crystal & system & method & remark & ⁹¹Zr principal hyperfine coupling constant of smallest magnitude [MHz] & zirconium-91 principal hyperfine coupling (intermediate in magnitude) [MHz] & largest-magnitude principal value of the ⁹¹Zr hyperfine tensor [MHz] \\
\hline
baddeleyite (ZrO₂) & Y_Zr–F_O, charge +1, spin 1/2, on the O site with 3 Zr at a mean 2.09 Å, about C1 symmetry, nucleus: Zr with 7 O at 2.06 to 2.27 Å, 4.3 Å from the atom with the most spin & hybrid DFT (HSE06) & the isotropic part is numerically unsure by about 3 MHz; the isotropic part lacks core polarization & -1.01 & -1.08 & -2.40 \\